formula	functional	shortest bond from adsorbate C to surface Co [Å]	longest C-C bond length within the adsorbate [Å]
Co(0001) with adsorbed cyclo-CH2CHCHCHCHCH	rev-vdW-DF2	2.00	1.51